Ba$_2$Au$_4$Ga$_3$Sb (P-4m2)
functional: DFT (r2SCAN)
width of the photon-energy range with hyperbolic dispersion: 0.00 eV
mean imaginary part of the interband dielectric function from 800 to 2500 nm: 39

PdZn4 (Cmmm)
functional: DFT (r2SCAN)
width of the photon-energy range with hyperbolic dispersion: 0.00 eV
mean imaginary part of the interband dielectric function from 800 to 2500 nm: 29